At the MACE-MPA-0 (machine-learned potential) level, Sc4BiS3 [Pmmm] shows a modulus of rigidity (Hill average) of 41.30 GPa, a Hill Young's modulus E_H of 105.0 GPa, a Poisson's ratio from the Hill-averaged bulk and shear moduli of 0.272, a polycrystalline longitudinal sound velocity of 5.139 km s⁻¹, a polycrystalline transverse sound velocity of 2.878 km s⁻¹ and a θ_D from the mean sound velocity of 350.2 K. At the GGA-PBEsol level, Ge2 Nb3 Si1 V3 [P-62m] (pressurized to 5 GPa) shows a volumetric change of -2.610 %. At the HSE level, Mn2 Sc1 [Fd-3m] (remark: doubtful: the cell isn't fully relaxed) shows a volume per atom of 14.8 Å³/atom. According to MACE-MPA-0 (machine-learned potential), Ga1 N1 Ti6 [R-3] has a volume per atom of 15.2 Å³/atom. According to EAM (force field), CoNi12Au3 [P4/mmm] has an incompressibility of 155 GPa. According to GGA-PBEsol, Ga1 Ge2 Ni9 [I4/mmm] (I4/mmm chemical order, 56% hetero-pairs) has an electronic density of states near the Fermi level (within about 0.4 eV) of 0.907 states/eV per atom, a spin polarization around the Fermi energy of -5.06 %, a maximum local spin moment of 0.053 Bohr magnetons and a relative energy E_rel (reference: P4/mmm ordering) of -0.543 meV atom⁻¹. At the SevenNet-l3i5 (machine-learned potential) level, ZrNb2Si3Ge3 [C2] shows a heat of formation of -0.46 eV/atom. At the HISS level, BaNiSe3 [P63/mmc] shows a volume per atom of 24.6 Å³/atom. At the GGA-PBEsol level, Ge3Si2C [P3m1] (at 4 GPa) shows a volume per atom of 17.4 Å³/atom. At the PET-OMAD-S (machine-learned potential) level, C4 In1 Ti8 [I4/m] shows a lowest zone-centre optic mode frequency (negative when imaginary) of 82.74 cm^-1. At the rev-vdW-DF2 level, ordered W0.25Mo0.75S1.5Se0.5 [Imm2] (+3.6% [001]/[100] shear strain) shows a direction-averaged hole mass m_h (harmonic mean) of 0.814 m0, an energy difference ΔE with respect to the unstrained lattice of 6.141 meV atom⁻¹ and a τ_shear of 2.942 GPa. According to r²SCAN+D3(BJ), Ge1 I2 Sc2 [R-3m] has a calculated energy band gap of 0.18 eV. According to HSE, Se1 Si1 Zn1 [P3m1] has an electronic density of states near the Fermi level (within about 0.2 eV) of 0.274 states/eV per atom and a mean Fermi speed of 9.417 10⁵ m/s. At the GGA-PBEsol level, Cd2 Mg6 Se9 Te3 Zn4 [Pm] shows a CBM effective mass of 0.11 m0. According to MACE-MPA-0 (machine-learned potential), C1 Fe6 N2 [P-31m] (pressurized to 15 GPa) has a volume per atom of 8.9 Å³/atom. At the r²SCAN level, ordered In0.75Ga0.25As0.75Sb0.25 [P4/mmm] shows a heat of formation of -0.04 eV/atom.